Simulation summary

## HfO2/SiO2 on Si0.5Ge0.5(001) strained to Si, Si atom (bonded to 1 P at 2.29 Å and 3 Si at 2.35 to 2.40 Å; bonded to the added P; 1.8 Å into the Si0.5Ge0.5 from the Si0.5Ge0.5/SiO2 interface at the channel's upper face) at a Si dangling bond (backed by one Ge, one O and one Si) with P in place of the Si (charge 0; 0.5 Å into the Si0.5Ge0.5 from the Si0.5Ge0.5/SiO2 interface at the channel's upper face) in a stack
r2SCAN ΔSCF on HSE06 geometries results
remark: atoms' shifts narrowly missed their lab check; one small model of the interface; the alloy is an ordered stand-in; the frozen core made Si's shifts 12% too large in test molecules
Si 2p CLS vs. the mean BE in the defect-free Si<sub>0.5</sub>Ge<sub>0.5</sub> interior: 0.07 eV

## 4H-SiC (P63mc), Al on Si's site next to interstitial C, 4H polytype, charge +1, on the Si site with 4 C at 1.89 to 1.90 Å and the C site with 4 Si at 1.89 Å, atom: Si with 4 C at 1.84 to 1.88 Å, 2.6 Å from the defect
HSE06 ΔSCF on r2SCAN geometries results
remark: such values missed their lab check; the frozen core may make Si's shifts 10 to 20% too large
Si 2p binding energy shift with respect to the corresponding site in the pristine bulk: 0.90 eV
Si 2p binding energy minus its site-averaged value in the defect-free lattice: 0.92 eV

## SiO<sub>2</sub> layer on the (110) surface of silicon, Si atom (bonded to 1 O at 1.62 Å and 3 Si at 2.33 to 2.34 Å; bonded to the added O; 9.0 Å into the Si from the interface) at interstitial O (charge 0; 7.9 Å into the Si from the interface) in a stack
r2SCAN ΔSCF on HSE06 geometries results
remark: atoms' shifts narrowly missed their lab check; one small model of the interface; the frozen core made Si's shifts 12% too large in test molecules
ΔBE (Si 2p, same atom, with defect minus without): 0.60 eV

## Si<sub>3</sub>N<sub>4</sub> on polar-face Al<sub>0.25</sub>Ga<sub>0.75</sub>N, Si atom (bonded to 4 N at 1.71 to 1.81 Å; 1.8 Å from the defect's centre; 4.3 Å into the amorphous Si3N4 from the interface at the N face (000-1) of Al0.25Ga0.75N) at an N dangling bond (backed by two Si) (charge +1; 3.4 Å into the amorphous Si3N4 from the interface at the N face (000-1) of Al0.25Ga0.75N) in a stack
PBEsol ΔSCF on HSE06 geometries results
remark: atoms' shifts narrowly missed their lab check; one small model of the interface; the defect has rebonded away from its first site; the frozen core made Si's shifts 12% too large in test molecules
ΔE<sub>B</sub>(Si 2p) referenced to the average line position inside the a-Si<sub>3</sub>N<sub>4</sub> layer without the defect: 0.62 eV
initial-state part of ΔE<sub>B</sub>(Si 2p) w.r.t. the mean E<sub>B</sub> of interior sites in amorphous Si<sub>3</sub>N<sub>4</sub> with the defect absent: 0.68 eV
final-state shift ΔE<sub>FS</sub>(Si 2p) vs. the mean line inside a-Si<sub>3</sub>N<sub>4</sub> without the defect: -0.06 eV

## SiO<sub>2</sub> on Si<sub>0.75</sub>Ge<sub>0.25</sub>(110) pseudomorphic to Si, Si atom (bonded to 1 P at 2.34 Å, 2 Si at 2.35 to 2.36 Å and 1 Ge at 2.45 Å; bonded to the added P; 0.8 Å into the Si0.75Ge0.25 from the interface) at a Si dangling bond (backed by two O and one Si) with P in place of the Si (charge 0; 1.5 Å into the amorphous SiO2 from the interface) in a stack
r2SCAN ΔSCF on HSE06 geometries results
remark: atoms' shifts narrowly missed their lab check; one small model of the interface; the frozen core made Si's shifts 12% too large in test molecules
Si 2p CLS vs. the mean BE in the defect-free Si<sub>0.75</sub>Ge<sub>0.25</sub> interior: -0.12 eV

## interface model of monoclinic HfO<sub>2</sub>(001) on a-SiO<sub>2</sub>, Si atom (bonded to 4 O at 1.59 to 1.74 Å; 0.0 Å from the defect's centre; 0.6 Å into the amorphous SiO2 from the interface) at a regular Si atom (as a self-trapping site) (charge +2; 0.6 Å into the amorphous SiO2 from the interface) in a stack
HSE06 ΔSCF results
remark: atoms' shifts narrowly missed their lab check; one small model of the interface; the frozen core made Si's shifts 12% too large in test molecules
ΔE<sub>B</sub>(Si 2p) referenced to the average line position inside the a-SiO<sub>2</sub> layer without the defect: 0.88 eV

## HfO2/SiO2 on Si(110), Si atom (bonded to 3 O at 1.71 Å and 1 Hf at 3.13 Å; 1.3 Å from the defect's centre; 1.6 Å into the amorphous SiO2 from the Si/SiO2 interface at the channel's upper face) at an O vacancy (charge 0; 2.2 Å into the amorphous SiO2 from the SiO2/HfO2 interface nearest the channel's upper face) in a stack
r2SCAN ΔSCF on HSE06 geometries results
remark: atoms' shifts narrowly missed their lab check; one small model of the interface; the frozen core made Si's shifts 12% too large in test molecules
ΔBE (Si 2p, same atom, with defect minus without): -1.25 eV

## Si<sub>4</sub>O<sub>5</sub>N<sub>2</sub> layer on the (001) surface of silicon, Si atom (bonded to 4 Si at 2.37 to 2.43 Å; 2.9 Å from the defect's centre; 2.1 Å into the Si from the interface) at interstitial H (charge -1; 1.0 Å into the Si from the interface) in a stack
r2SCAN ΔSCF on HSE06 geometries results
remark: atoms' shifts narrowly missed their lab check; one small model of the interface; a bond of the stack has broken; the frozen core made Si's shifts 12% too large in test molecules
ΔBE (Si 2p, same atom, with defect minus without): -0.48 eV

## pseudomorphic Si<sub>0.5</sub>Ge<sub>0.5</sub>/Si(001), Si atom (bonded to 2 Si at 2.35 to 2.59 Å and 2 Ge at 2.38 to 2.49 Å; 2.1 Å from the defect's centre; 3.5 Å into the Si0.5Ge0.5 from the interface) at a Ge vacancy (charge -2; 2.1 Å into the Si0.5Ge0.5 from the interface) in a stack
HSE06 ΔSCF results
remark: atoms' shifts narrowly missed their lab check; one small model of the interface; the frozen core made Si's shifts 12% too large in test molecules
Si 2p CLS vs. the mean BE in the defect-free Si<sub>0.5</sub>Ge<sub>0.5</sub> interior: -0.68 eV

## SiO2 on 4H-SiC(11-20), Si atom (bonded to 3 O at 1.61 to 1.72 Å and 1 C at 1.79 Å; 2.9 Å from the defect's centre; 0.5 Å into the amorphous SiO2 from the interface) at Si on C's site (charge +4; 2.4 Å into the 4H-SiC from the interface) in a stack
HSE06 ΔSCF results
remark: atoms' shifts narrowly missed their lab check; one small model of the interface; includes a wider rearrangement of the stack; atoms move off their sites; the frozen core made Si's shifts 12% too large in test molecules
ΔBE (Si 2p, same atom, with defect minus without): 4.15 eV

## Si2N2O on Si(001), Si atom (bonded to 1 O at 1.67 Å, 2 N at 1.73 to 1.77 Å and 1 Si at 2.36 Å; 1.3 Å from the defect's centre; 1.1 Å into the amorphous Si2N2O from the interface) at an O vacancy (charge 0; 0.5 Å into the amorphous Si2N2O from the interface) in a stack
HSE06 ΔSCF results
remark: atoms' shifts narrowly missed their lab check; one small model of the interface; the frozen core made Si's shifts 12% too large in test molecules
ΔBE (Si 2p, same atom, with defect minus without): -0.57 eV

## SiO<sub>2</sub> on polar-face GaN, Si atom (bonded to 3 O at 1.62 to 1.64 Å and 1 Si at 2.39 Å; 1.7 Å from the defect's centre; 4.3 Å into the amorphous SiO2 from the interface at the N face (000-1) of GaN) at an O vacancy (charge 0; 2.7 Å into the amorphous SiO2 from the interface at the N face (000-1) of GaN) in a stack
r2SCAN ΔSCF on HSE06 geometries results
remark: atoms' shifts narrowly missed their lab check; one small model of the interface; the frozen core made Si's shifts 12% too large in test molecules
ΔE<sub>B</sub>(Si 2p) referenced to the average line position inside the a-SiO<sub>2</sub> layer without the defect: -0.78 eV

## Al2O3 on Si(001), Si atom (bonded to 2 O at 1.70 to 1.80 Å and 2 Si at 2.41 to 2.44 Å; 0.0 Å from the defect's centre; 0.1 Å into the Si from the interface) at a Si dangling bond (backed by two Si and one O) (charge +1; 0.1 Å into the Si from the interface) in a stack
HSE06 ΔSCF results
remark: atoms' shifts narrowly missed their lab check; one small model of the interface; the frozen core made Si's shifts 12% too large in test molecules
ΔBE (Si 2p, same atom, with defect minus without): 2.03 eV

## HfO2/SiO2 on Si0.75Ge0.25(001) strained to Si, Si atom (bonded to 3 Si at 2.30 to 2.33 Å; 2.6 Å from the defect's centre; 4.6 Å into the Si0.75Ge0.25 from the Si0.75Ge0.25/SiO2 interface at the channel's upper face) at C on Si's site with added H (charge -1; 3.0 Å into the Si0.75Ge0.25 from the Si0.75Ge0.25/SiO2 interface at the channel's upper face) in a stack
r2SCAN ΔSCF on HSE06 geometries results
remark: atoms' shifts narrowly missed their lab check; one small model of the interface; the alloy is an ordered stand-in; the frozen core made Si's shifts 12% too large in test molecules
Si 2p CLS vs. the mean BE in the defect-free Si<sub>0.75</sub>Ge<sub>0.25</sub> interior: -1.40 eV